| compound | space group | case | method | net magnetization [Bohr magnetons per atom] |
|---|---|---|---|---|
| tetragonal CaRhCoP2 | I-4m2 | at p = 12 GPa | DFT-r2SCAN | 0.20 |